Computed values

ωB97M-V//ωB97X-D3(BJ) gives gaseous RhMe(CO)3 (name: tricarbonyl(methyl)rhodium) a Rh 4d contribution to the hole orbital after ionisation without geometry relaxation of 77 %, a Rh 5s contribution to the hole orbital after ionisation without geometry relaxation of 13 %, a C 2p contribution to the hole orbital after ionisation without geometry relaxation of 8 % and a r$_{rms}$ of the orbital vacated on vertical ionisation of 1.2 Å.

ωB97M-V//ωB97X-D3(BJ) predicts that gaseous RhCp(SMe2) (name: (cyclopentadienyl)(dimethyl sulfide)rhodium) (remark: a ground state's spin is unsure) has a Rh 4d contribution to the hole orbital after ionisation without geometry relaxation of 44 %, a C 2p contribution to the hole orbital after ionisation without geometry relaxation of 34 %, a Rh 5s contribution to the hole orbital after ionisation without geometry relaxation of 12 %, a S 3p contribution to the hole orbital after ionisation without geometry relaxation of 6 % and a r$_{rms}$ of the orbital vacated on vertical ionisation of 1.9 Å.